RPBE ΔSCF on r²SCAN+rVV10 geometries predicts that a surface Al atom (bonded to 9 Al, and to Al of the adsorbate; level with the adsorbate-free surface's top heavy atom; one of 2 alike) beside the adsorbed product of the step AlMe2(OiPr) → AlMe(OiPr)* + Me* on clean Al(111) surface (θ = 0.91 nm⁻²) (remark: its lab check passed, but had no case like this; the product may have lower forms) has an Al 2p3/2 BE (vs. EF, one-point calibration to experiment) of 72.45 eV and an Al 2p3/2 CLS relative to the substrate component of -0.20 eV.